First-principles data

Cu₂Co₂AlTa (Imm2) was studied in r2SCAN, where its V/N equals 12.4 Å3/atom. Within HISS, the PdY₂As₂ (112̄0) surface (P6₃mc) (6.4 Å thick) (remark: doubtful: this k-mesh is coarse for a metal) is found to have an ionisation energy of 4.21 eV. the Ag₄Pt₅ (100) surface (I4/mmm) (8.5 Å thick) was studied in HSE06, where its work function equals 4.77 eV. the Au₂PdMg₈ (001) surface (Immm) (12.5 Å thick) was studied in r2SCAN, where its calculated band-gap energy equals 0.00 eV. A neutral Al-on-Ni antisite in AlNiPtMg (F4̄3m) (32-site supercell, all Δμ = 0 relative to the elemental phases) was studied in MACE-MPA-0 (machine-learned potential), where its formation enthalpy equals 0.95 eV. Within r2SCAN, the ScLa₄Mg₃ (110) surface (P4/mmm) (13.7 Å thick) is found to have an E_surf of 0.86 J/m^2. B substituting for C (next to 5 Ti and 1 Zr) in TiZrCN (P4mm) (1 in 8) was studied in PET-OMat-S (machine-learned potential), where its substitution energy E_sub equals 0.79 eV. Within PBEsol, the (100) surface of Ba3Sr3Mg2 (Immm) (8.9 Å film) is found to have a work function of 2.55 eV. Within HSE06, Bi incorporated on the Ca sublattice in okayamalite (Ca₂B₂SiO₇) (1 in every 8 substituted) (remark: doubtful) is found to have a largest single-site spin moment (m_max) of 0.218 Bohr magnetons. Within r2SCAN+SOC, Pb substituting for Ti (3-fold site) in TiO (P-62m) (1 in 18) is found to have an electronic DOS in a window of about ±0.4 eV centered on the Fermi energy of 0.209 states/eV per atom. A neutral Co-on-Ti antisite in Co₂CrTi (P4/mmm) (32-site supercell, all Δμ = 0 relative to the elemental phases) was studied in LDA (remark: doubtful: it includes the strain energy of another functional's geometry), where its formation enthalpy equals 2.15 eV. Within rev-vdW-DF2, the neutral Ge vacancy (4-fold site) in Au₄Sr₂Ge₃As (P4̄m2) (30-site supercell, all Δμ = 0 relative to the elemental phases) (remark: doubtful: it includes the strain energy of another functional's geometry) is found to have a formation enthalpy of 0.34 eV. Within HSE06, N incorporated on the O sublattice (site 5 of 7) in BaH₂SiP₄O₁₄ (P1̄) (N doping level: 7.14%) is found to have an a-axis lattice constant of 4.663 angstrom, a unit-cell parameter b of 6.589 angstrom, a lattice parameter c of 9.192 angstrom, an average distance from the dopant site to its nearest neighbor of 1.034 angstrom and a per-atom volume change ΔV/V0 of 0.632 %. Within MS-B86bl, a neutral In vacancy in In4GaAs5 (I-4) (40-atom cell) is found to have a calculated occupied-unoccupied gap of 0.000 eV. Within MACE-MPA-0 (machine-learned potential), Pd incorporated on the Al sublattice in AlV₃ (Pm3̄n) (1 in every 8 substituted) is found to have a substitution energy E_sub of -0.30 eV. the AuSr₂Sb (110) surface (Fm3̄m) (11.0 Å thick) was studied in r2SCAN, where its ionisation energy equals 3.26 eV.